## Ti5Rh3 in P63/mcm, Mo substituting for Ti (8-fold site), 1 in 20
SCAN results
remark: doubtful: it includes the strain energy of another functional's geometry
ΔE_sub: 0.77 eV

## Pt2PdNi9 in #123, V_Ni⁰ defect (site 4 of 4), 48-atom supercell
r2SCAN meta-GGA results
average DOS within approximately ±0.4 eV of the Fermi level: 1.128 states/eV per atom
near-E_F spin polarization: -73.06 %
total spin magnetic moment of the cell: 33.18 μB
largest atomic spin magnetic moment: 0.932 μB